{"formula": "InTe", "case": "free-standing 2D crystal, two layers, turned 180°, Te over a hollow", "xc": "PBE+D3(BJ)", "a [Å]": 4.305, "mean nearest-neighbour distance [Å]": 2.816, "thickness d from the bottommost to the topmost atom [Å]": 14.18, "center-to-center interlayer distance [Å]": 8.594}